Computed values

We ran HSE06 ΔSCF on r²SCAN+rVV10 geometries on a surface Y atom (bonded to 6 O, and to S of the adsorbate; 1.5 Å below the adsorbate-free surface's top heavy atom) beside reacted EtSH (split into C2H5S (on Y) and H (on O)) on hydroxylated cubic bixbyite Y$_2$O$_3$(111) (3.1 bridging OH/nm²) (areal coverage of 0.52 per square nanometer) (remark: its lab check passed, but had no case like this; other products may be lower; less sure for a transition metal in a compound) and found that its Y 3d5/2 binding energy shift relative to the substrate peak is 0.65 eV.